Simulation summary

crystal; space group; system; method; result; measured
hexagonal TaB2; -; -; r2SCAN; "lattice constant a 3.089 Å; unit cell dimension c 3.308 Å; mass per unit volume 12.30 g/cm^3; mean nearest-neighbour (NN) spacing 2.000 Å"; a = 3.078 Å (hexagonal), density 12.6 g/cm³ (298 K)
magnesite (MgCO3); -; +0.5% (0001) biaxial strain; PBEsol; "lattice constant a 4.672 Å; unit cell dimension c 14.82 Å; mass per unit volume 2.998 g/cm^3; mean nearest-neighbour (NN) spacing 1.456 Å; d_min(C–first shell) 1.294 Å; longest C–X distance (X = first-shell neighbor) 1.294 Å"; unstrained MgCO3 (magnesite, R-3c): a = 4.633, c = 15.016 Å, density 3 g/cm³ (288 to 293 K)
delta′-NbN; -; at p = 8 GPa; PBEsol; "lattice constant a 2.937 Å; unit cell dimension c 5.466 Å; mass per unit volume 8.697 g/cm^3; mean nearest-neighbour (NN) spacing 2.178 Å; d_min(Nb–first shell) 2.178 Å; longest Nb–X distance (X = first-shell neighbor) 2.178 Å"; "NbN (hexagonal) at ambient pressure: density 8.4 g/cm³; NbN (δ', P63/mmc) at ambient pressure: a = 2.97, c = 5.55 Å"
W2CSi; No. 187; -; PBEsol; "lattice constant a 2.970 Å; unit cell dimension c 6.500 Å; mass per unit volume 13.64 g/cm^3; mean nearest-neighbour (NN) spacing 2.288 Å"; -